At the r2SCAN meta-GGA level, In₃AgLa₄ (space group P4/mmm) shows a permittivity at 633 nm (ε1) of -3.8 and a permittivity at 633 nm (ε2) of 24.

According to r2SCAN meta-GGA, TmNi3Ga2 (space group P6/mmm) has a bulk modulus of 144 GPa.

At the r2SCAN meta-GGA level, CuRu₂Zr₃ (space group P4/mmm) shows an energy of formation of -0.51 eV/atom.

At the r2SCAN meta-GGA level, Cu5AgZn2 (space group Amm2) shows a states at the Fermi level per eV per atom of its element (Cu 3d) of 0.077, a states at the Fermi level per eV per atom of its element (Ag 4d) of 0.041 and a states at the Fermi level per eV per atom of its element (Zn 3d) of 0.006.

At the r2SCAN+rVV10 level, PdMnTe₄ (space group C2/m) (remark: metallic, and in good metals electrons carry most of the heat) shows a bulk over shear modulus of 2.26, a longitudinal sound speed of 3.22 km/s, a transverse sound speed of 1.70 km/s, a mean sound speed of 1.90 km/s, a Debye temperature of 193 K and a minimum lattice thermal conductivity of 0.43 W/(m K).

According to r2SCAN meta-GGA, Al₄Ga₃InSr₂ (space group P-4m2) has a volume of 22.2 Å³/atom.

According to r2SCAN meta-GGA, CuLaBaO₃ (space group Cmcm) has an energy of formation of -2.59 eV/atom.

At the r2SCAN meta-GGA level, Li6CdTl5 (space group Immm) shows a colour CIELAB (L*) of 95, a colour CIELAB (a*) of 2, a colour CIELAB (b*) of 2 and a colour CIELAB (C*) of 3.

At the r2SCAN+U level, RbK2GdCr2O8 (space group C2) (remark: Some of its fitted couplings may be false, so none of these values can be relied on) shows a mean spins with what they induce (Gd) of 7 μB and a mean spins with what they induce (Cr) of 1 μB.

At the r2SCAN+rVV10 level, CrSI (space group Pmmn) shows a quadrupole coupling size (S) of 3.12 MHz, a highest NQR line (S) of 1.65 MHz, a field gradient Vzz (I) of -33.4 ×10²¹ V/m², a field gradient's asymmetry (I) of 0.01, a quadrupole coupling size (I) of 556 MHz and a highest NQR line (I) of 167 MHz.

At the r2SCAN+U level, PuRb₂O₂Cl₄ (space group C2/m) shows a sizes of spin moments (with spin-orbit coupling, Pu) of 1.51 μB and a net spin moment (with spin-orbit coupling) of 1.88 μB per formula unit.

At the r2SCAN+rVV10 level, Bi₂FeLa₆ (space group Fm-3m) shows a shear modulus of 15.2 GPa, a Young's modulus of 40.6 GPa, a Poisson ratio of 0.34, a density of 7.88 g/cm³, a hydrostatic bulk modulus of 42.2 GPa and a universal anisotropy index of 0.67.